First-principles data

With r²SCAN, we obtain for the (102) surface plane of CuGaHg2S4 in I-42m, No. 121 a γ_surf of 0.37 J/m².

Calculations on the (10-2) surface plane of GaNi2Si in P21/m, No. 11 (spin polarisation off) with PBEsol yield a γ_surf of 1.77 J/m².

With r²SCAN+rVV10, we obtain for the (210) surface of MgScInS4 in P-4m2 a γ_surf of 0.80 J/m².

Calculations on the (001) surface of Ca2Pd7ZnP3 in I-4m2 with r²SCAN yield a γ_surf of 1.18 J/m².

With r²SCAN+rVV10, we obtain for the (10-14) surface plane of magnesite (CMgO3) in R-3c, No. 167 a γ_surf of 0.78 J/m².

With r²SCAN, we obtain for the (130) surface plane of AgGa2MgNaS6Zn in C2, No. 5 a γ_surf of 0.42 J/m².

Calculations on the (10-11) surface plane of AuHf3N2 in P63/mmc, No. 194 with r²SCAN yield a γ_surf of 1.83 J/m².

With r²SCAN, we obtain for the (213) surface plane of AcO4V in I41/a, No. 88 a γ_surf of 0.81 J/m².

With r²SCAN, we obtain for the (111) surface plane of Gd3HK3NO5 in C2/m, No. 12 (remark: may be polar) a γ_surf of 0.62 J/m².

With r²SCAN, we obtain for the (201) surface plane of Mo2Si6V in Immm, No. 71 a γ_surf of 2.38 J/m².

With r²SCAN, we obtain for the (111) surface plane of Co4Ge6Mn in I-42m, No. 121 a γ_surf of 1.43 J/m².

Calculations on the (001) surface plane of Hf2Te2TiV in P4mm, No. 99 with r²SCAN+D4 yield a γ_surf of 0.17 J/m².

With r²SCAN, we obtain for the (001) surface plane of N4OSiThY2 in Fmm2, No. 42 (remark: may be polar) a γ_surf of 1.77 J/m².

With r²SCAN, we obtain for the (101) surface plane of AsSiTa in Pnma, No. 62 a γ_surf of 1.50 J/m².

Calculations on the (10-11) surface plane of CuSe7SiY3 in P63, No. 173 with r²SCAN (remark: may be polar) yield a γ_surf of 0.67 J/m².

Calculations on the (010) surface plane of LaNb3O9 in Pmma, No. 51 with PBEsol (remark: perhaps lowered by a distortion) yield a γ_surf of 1.02 J/m².

Calculations on the (101) surface plane of Au2Cu6Pd4Y in Cm, No. 8 with r²SCAN yield a γ_surf of 1.47 J/m².

With r²SCAN, we obtain for the (10-12) surface plane of BaMo3N6 in P-62m, No. 189 (remark: perhaps lowered by a distortion) a γ_surf of 0.42 J/m².

With PBEsol, we obtain for the (112) surface plane of P4Ta3V in Pmm2, No. 25 a γ_surf of 2.46 J/m².

With r²SCAN, we obtain for the (001) surface plane of Ag3NaSr2Te9Y3 in Pnma, No. 62 a γ_surf of 0.30 J/m².

With r²SCAN, we obtain for the (101) surface plane of BeMgO4Pt in Pnma, No. 62 a γ_surf of 1.45 J/m².

With r²SCAN, we obtain for the (102) surface of HfTiSi4 in Amm2 a γ_surf of 1.52 J/m².

Calculations on the (110) surface of WMo3N4 in Cmc21 with r²SCAN yield a γ_surf of 2.37 J/m².

Calculations on the (114) surface plane of Be2GeTe4 in I-4, No. 82 with r²SCAN+rVV10 yield a γ_surf of 0.58 J/m².